{"compound": "AlGa3N5PSc2", "space_group": "P3", "system": "biaxially strained by +1.5% in the (11-20) plane", "method": "DFT (LDA)", "mean electron mass [m_e]": 0.87}
{"compound": "BaC2Cl2N2S2Sn", "space_group": "Pm", "system": "biaxially strained by +1.6% in the (001) plane, cell otherwise fixed", "method": "DFT-PBE", "mean electron mass [m_e]": 0.94}
{"compound": "spinel sodium wolframate", "system": "biaxially strained by +0.8% in the (001) plane", "method": "DFT (LDA)", "mean electron mass [m_e]": 0.54}
{"compound": "Ag3Se2Tl", "space_group": "C2/m", "system": "biaxially strained by -0.8% in the (001) plane", "method": "DFT-PBE", "mean electron mass [m_e]": 0.23}
{"compound": "ordered In0.8Ga0.2P0.8As0.2", "space_group": "Cm", "system": "biaxially strained by +1% in the (001) plane", "method": "DFT-PBEsol", "mean electron mass [m_e]": 0.04}
{"compound": "ordered AlP0.5As0.5", "space_group": "Cm", "method": "PBEsol+D3(BJ)", "remark": "doubtful", "mean electron mass [m_e]": 0.32}
{"compound": "alpha-quartz GeO2", "space_group": "P3221", "method": "GLLB-SC", "mean electron mass [m_e]": 0.48}
{"compound": "CdInAlO4", "space_group": "R3m", "method": "LAK", "mean electron mass [m_e]": 0.27}
{"compound": "MnZn2S3", "space_group": "I-4m2", "method": "DFT-PBEsol", "remark": "doubtful", "mean electron mass [m_e]": 0.75}
{"compound": "HfMoO5", "space_group": "I4mm", "method": "LAK", "remark": "doubtful", "mean electron mass [m_e]": 0.51}
{"compound": "LiAsSe2", "space_group": "Cm", "method": "DFT (LDA)", "mean electron mass [m_e]": 0.07}
{"compound": "Br2Cs4FH", "space_group": "Cmmm", "system": "biaxially strained by -3.6% in the (010) plane", "method": "DFT-PBE", "mean electron mass [m_e]": 0.73}
{"compound": "ordered CuIn0.75Al0.25O2", "space_group": "P2/m", "system": "at 2 gigapascals", "method": "DFT-r2SCAN", "mean electron mass [m_e]": 0.52}
{"compound": "SSeZr", "system": "free-standing 2D crystal, +0.8% in-plane biaxial strain", "method": "GLLB-SC", "mean electron mass [m_e]": 0.48}
{"compound": "lanthanum lutetium oxide", "space_group": "P21/m", "system": "biaxially strained by -1% in the (001) plane", "method": "DFT-PBEsol", "remark": "doubtful", "mean electron mass [m_e]": 1.39}
{"compound": "Mg2Cl3Br", "space_group": "P-6m2", "method": "DFT-PBE", "mean electron mass [m_e]": 0.37}
{"compound": "AgCdO4P", "space_group": "Cmcm", "system": "biaxially strained by -1.5% in the (001) plane", "method": "DFT-PBEsol", "mean electron mass [m_e]": 0.35}
{"compound": "InLi7O4", "space_group": "C2/m", "method": "revPBE", "mean electron mass [m_e]": 0.67}
{"compound": "ordered CuGa0.5Al0.5S2", "space_group": "I-4", "system": "biaxially strained by +1.5% in the (001) plane", "method": "vdW-DF2", "mean electron mass [m_e]": 0.17}
{"compound": "ordered PbZnS1.5Te0.5", "space_group": "P3m1", "method": "LAK", "remark": "doubtful", "mean electron mass [m_e]": 0.66}
{"compound": "In3BN4", "space_group": "Pm", "method": "mBJ", "mean electron mass [m_e]": 0.17}
{"compound": "HfZrGe2O8", "space_group": "I-4", "system": "+1.6% biaxial strain in the (001) plane, other dimensions held", "method": "DFT-PBEsol", "mean electron mass [m_e]": 0.76}
{"compound": "Ba3O9SnTi2", "space_group": "P4/mmm", "system": "[001] axis strained uniaxially by +0.8%", "method": "DFT-PBE", "mean electron mass [m_e]": 0.66}
{"compound": "ordered Mg0.5Zn0.5HfO3", "space_group": "R3", "method": "optB88-vdW+U", "mean electron mass [m_e]": 0.44}
{"compound": "BaPbN2C2S2Cl2", "space_group": "Pm", "system": "-1.6% uniaxial strain along [010]", "method": "DFT-PBEsol", "mean electron mass [m_e]": 0.83}
{"compound": "O6Si2Zr", "space_group": "C222", "system": "biaxially strained by +3.6% in the (001) plane", "method": "DFT-r2SCAN", "mean electron mass [m_e]": 0.68}
{"compound": "WMoTe4", "space_group": "P-6m2", "method": "rev-vdW-DF2", "mean electron mass [m_e]": 0.46}
{"compound": "KLaO6Ti2", "space_group": "Fm-3m", "method": "DFT-r2SCAN", "mean electron mass [m_e]": 0.60}
{"compound": "BiCu2GaO4", "space_group": "P-3m1", "method": "DFT-r2SCAN", "mean electron mass [m_e]": 0.52}
{"compound": "Na3SbSeS3", "space_group": "R3m", "system": "-0.75% biaxial strain in the (0001) plane", "method": "PBE+D3", "remark": "doubtful", "mean electron mass [m_e]": 0.79}
{"compound": "PbCdS2", "space_group": "P3m1", "system": "at 3 GPa", "method": "GLLB-SC", "mean electron mass [m_e]": 0.44}
{"compound": "ordered In0.5Al1.5O3", "space_group": "Cm", "method": "DFT-r2SCAN", "mean electron mass [m_e]": 0.34}